{"compound": "initially bare Mo(110), after adsorbing 7.2 S per nm²", "system": "0.84 nm² cell", "method": "r²SCAN+rVV10", "remark": "from a provisional projection", "ICOHP(S-Mo), mean for added S bonded to 3 Mo [eV]": -3.21, "ICOBI_avg (S–Mo) for added S with 3 S–Mo bonds": 0.55}